Task: estimate the rev-vdW-DF2 result for the surface reaction PF(ads) → F(ads) + P(ads) on Pt(111) (remark: this method missed its lab check).
Answer: forward barrier E<sub>a</sub>,fwd, referenced to the adsorbed reactant 1.34 eV

Task: estimate the r²SCAN+rVV10//rev-vdW-DF2 result for Ti(CH<sub>3</sub>)Cl<sub>3</sub>* → Ti(CH<sub>2</sub>)Cl<sub>3</sub>* + H* on Al-terminated Al<sub>3</sub>Ti(110) with 17.1 H nm⁻² preadsorbed (in-plane cell area 1.4 nm²) (remark: the same calculation in rev-vdW-DF2 missed its lab check on clean surfaces' barriers; the search may have missed a lower arrangement of the layer; a lower path may have been missed).
Answer: forward barrier E<sub>a</sub>,fwd, referenced to the adsorbed reactant 1.24 eV

Task: estimate the RPBE//rev-vdW-DF2 result for the reaction Cu(hfac)2* → Cu(CF3C(O)CC(CF3)O)(hfac)* + H* on Al-terminated θ-CuAl2(001) precovered with 2.7 C2H5 per nm² (1.83 nm² cell, hfac: hexafluoroacetylacetonate) (remark: the surface itself rearranges; it may split as it lands; a lower path, on which other bonds change too, may exist; further bonds break past the saddle).
Answer: forward barrier E<sub>a</sub>,fwd, referenced to the adsorbed reactant 3.09 eV

Q: What does r²SCAN+rVV10//rev-vdW-DF2 give for the decomposition of SiI<sub>2</sub>OH* into SiIOH* and I* over the Mo/Si-terminated (110) facet of MoSi<sub>2</sub> in its tetragonal phase (remark: the same calculation in rev-vdW-DF2 missed its lab check)?
A: The forward barrier E<sub>a</sub>,fwd, referenced to the adsorbed reactant is 0.09 eV.